Calculated properties

(10$\bar{1}$0)-oriented β-phase Si$_3$N$_4$, starting from a bare surface, with 9.1 adsorbed Cl per square nanometer (1.32 nm^2 surface supercell) was studied in r2SCAN+rVV10 (remark: a rebuilt layer, which a real surface needn't reach; from a provisional projection), where its mean Cl-N ICOHP (added Cl bonded to 1 N) equals -7.61 eV and its mean Cl-N bond order ICOBI (added Cl bonded to 1 N) equals 0.95.